## Ti7As2S2 [#44], neutral titanium vacancy defect (3-fold site), supercell size: 33 atoms
r2SCAN results
electronic DOS in a window of about ±0.4 eV centered on the Fermi energy: 0.709 states/eV per atom

## Hg3SSe2 [#9], (0 1 0)-oriented surface, film 6.4 angstroms in thickness
r2SCAN results
γ_surf: 0.25 J/m²

## AlPd2Nb [#123], neutral niobium antisite on the palladium site, supercell size: 32 atoms
mBEEF results
electronic DOS in a window of about ±0.4 eV centered on the Fermi energy: 0.592 states/eV per atom

## NbTiHf3N5 [#160], neutral niobium vacancy defect, supercell size: 40 atoms
r2SCAN results
mean outward relaxation of the nearest neighbours around the defect: 0.032 angstrom
maximum atomic displacement in the host lattice: 0.101 angstrom

## InGa2P3 [Pm], As substituting for P (site 6 of 6), 1 in 12
r2SCAN results
cell length a: 6.899 angstrom
b-axis lattice constant: 3.964 angstrom
unit-cell edge length c: 9.744 angstrom
avg. dopant–NN distance (4 neighbors): 2.503 angstrom
volumetric strain based on volume per atom: 0.915 %

## Ti3HfGe2Si6 [#5], antimony-on-germanium substitution (10-fold site), substituted fraction x = 1/6
r²SCAN+SOC results
electronic DOS in a window of about ±0.4 eV centered on the Fermi energy: 0.315 states/eV per atom

## BiIn2Sr, (100)-oriented slab, slab thickness of about 10 Å, surface indexed in the ordered cell
HISS+SOC results
theoretical bandgap: 0.00 eV

## Co3Pt5 [P4/mmm], (110) surface, 3.8 Å film
r2SCAN results
net magnetic moment μ: 1.12 μB per atom